DFT results

When interstitial scandium in Si-I (net magnetization 2 μB (q = +1), 3 μB (q = 0)) is calculated with r²SCAN (remark: the spin is unsure; such energies were too low in their lab check), the vertical photoluminescence energy for electron capture at charge +1 is 0.14 eV, the Franck-Condon photoionization energy for electron release from charge 0 is 0.23 eV, the vertical emission energy for radiative hole capture at charge state 0 is 0.55 eV and the Franck-Condon photoionization energy for hole release from charge +1 is 0.64 eV.
We ran DD-r2SCAN on an oxygen monovacancy in monoclinic HfO2 (O site with 4 Hf ligands, mean bond length 2.20 Å, net spin moment 1 μB when the charge is +1 and 0 μB when it is 0, metastable geometry at charge +1) (remark: the host also self-traps holes; such values missed their lab check) and found that its vertical emission energy for radiative hole capture at charge state 0 is 3.16 eV and its Franck-Condon photoionization energy for hole release from charge +1 is 5.21 eV.
When a substitutional silicon impurity at the nitrogen site in hexagonal GaN (net magnetization 0 μB (q = +3), 1 μB (q = +2)) is calculated with HSE (remark: it has rearranged away from the named sites; one charge is never the lowest (negative U); the same atoms are lower as another defect; such energies were too low in their lab check), the vertical photoluminescence energy for electron capture at charge +3 is 1.09 eV, the Franck-Condon photoionization energy for electron release from charge +2 is 2.36 eV, the vertical emission energy for radiative hole capture at charge state +2 is 0.85 eV and the Franck-Condon photoionization energy for hole release from charge +3 is 2.12 eV.
When a substitutional technetium impurity at the gallium site in β-Ga2O3 (Ga site with O coordination number 6 and average bond distance 2.00 Å, supercell moment 2 μB for charge +2, 3 μB for charge +1) is calculated with DD-r2SCAN (remark: the host also self-traps holes; such values missed their lab check), the vertical emission energy for radiative hole capture at charge state +1 is 0.25 eV and the Franck-Condon photoionization energy for hole release from charge +2 is 2.30 eV.
We ran HISS on a pair made of interstitial hydrogen and a substitutional nitrogen impurity at the carbon site in 4H-SiC (at the k site of C, total magnetic moment 1 μ_B for q = +1 and 0 μ_B for q = 0) (remark: one charge is never the lowest (negative U); such values missed their lab check) and found that its vertical photoluminescence energy for electron capture at charge +1 is 1.95 eV and its Franck-Condon photoionization energy for hole release from charge +1 is 1.73 eV.
When a substitutional rhenium impurity at the silicon site in β-Si3N4 (net magnetization 1 μB (q = 0), 0 μB (q = -1)) is calculated with HSE (remark: such energies were too low in their lab check), the vertical photoluminescence energy for electron capture at charge 0 is 1.64 eV, the Franck-Condon photoionization energy for electron release from charge -1 is 2.97 eV, the vertical emission energy for radiative hole capture at charge state -1 is 2.80 eV and the Franck-Condon photoionization energy for hole release from charge 0 is 4.13 eV.
When interstitial Ag in α-quartz SiO2 [P3221] (net spin 1 μB at charge 0 and 0 μB at charge -1, in a metastable form at charge 0) is calculated with HISS (remark: one charge is never the lowest (negative U); such values missed their lab check), the vertical photoluminescence energy for electron capture at charge 0 is 2.99 eV, the Franck-Condon photoionization energy for electron release from charge -1 is 5.45 eV, the vertical emission energy for radiative hole capture at charge state -1 is 3.52 eV and the Franck-Condon photoionization energy for hole release from charge 0 is 5.99 eV.
When a substitutional rhodium impurity at the aluminum site in alpha-Al2O3 [No. 167] (net magnetization 1 μB (q = +1), 0 μB (q = 0)) is calculated with HISS (remark: such values missed their lab check), the vertical photoluminescence energy for electron capture at charge +1 is 6.47 eV, the Franck-Condon photoionization energy for electron release from charge 0 is 8.49 eV, the vertical emission energy for radiative hole capture at charge state 0 is 0.96 eV and the Franck-Condon photoionization energy for hole release from charge +1 is 2.98 eV.